First-principles data

r2SCAN ΔSCF on r2SCAN+rVV10 geometries gives a surface Al atom (bonded to 4 O, and to O of the adsorbate; 1.1 Å below the adsorbate-free surface's top heavy atom) beside intact adsorbed MeOH on clean a-Al2O3 slab (coverage 0.90 × 10¹⁴ cm⁻²) (remark: one small patch, and a learned potential made the glass; at best metastable, as a reacted form is lower) a ΔBE(Al 2p3/2) vs. the substrate peak of 0.42 eV, a ΔBE_initial(Al 2p3/2) vs. substrate peak of 0.21 eV and a final-state contribution to the Al 2p3/2 core-level shift relative to the substrate peak of 0.21 eV.
HSE06 ΔSCF on r2SCAN+rVV10 geometries predicts that a surface Al atom (bonded to 3 N, and to N of the adsorbate; level with the adsorbate-free surface's top heavy atom) beside intact adsorbed SiH3(NiPr2) on clean (10-10) surface of AlN (coverage 1.08 × 10¹⁴ cm⁻²) (remark: its lab check passed, but had no case like this; at best metastable, as a reacted form is lower) has a ΔBE(Al 2p3/2) vs. the substrate peak of 0.59 eV.